Calculated properties

| compound | symmetry | system | theory | remark | result |
|---|---|---|---|---|---|
| TaTeSe$_3$ | Ama2 | - | DFT-PBEsol | - | density of states within about 0.4 eV of the Fermi level 0.313 states/eV per atom; energy of mixing from TaTe4 and TaSe4 in the P4/mcc structure -2.423 meV/atom |
| RbNa$_2$TaSe$_4$(1 0 0) surface | I$\bar{4}$2m | 11.3 Å film | DFT-HSE06 | - | calculated smallest direct gap 2.789 eV |
| SnGe2Si2 | C2/m | - | MACE-MPA-0 (machine-learned potential) | - | volume 24.2 Å³ per atom |
| CsLiPbSe$_2$(1 0 0) surface | C2/m | 7.6 Å film | DFT (LDA) | - | ionization energy 4.28 eV |
| Ta$_5$Mo$_3$ | Pmm2 | neutral Ta antisite on the Mo site (next to 4 Mo and 4 Ta), 32-atom cell, Mo-rich | MS-PBEl | doubtful: it includes the strain energy of another functional's geometry | formation energy 0.33 eV |
| 211 MAX phase vanadium aluminum carbide | - | Si dopant on a vanadium site, 1 in 16 | DFT-PBEsol | - | density of states within about 0.4 eV of the Fermi level 0.533 states/eV per atom |
| Y$_6$PtTe$_3$S$_2$ | C2/m | Cl dopant on a S site, 1 in 8 | DFT-r2SCAN | - | lattice constant a 7.224 Å; lattice constant b 12.49 Å; lattice constant c 7.407 Å; mean distance from the doped site to its 6 nearest neighbours 2.989 Å; change in volume per atom 0.519 % |
| L21 ScPd$_2$Al | - | - | DFT-PBEsol | - | formation energy -0.96 eV per atom |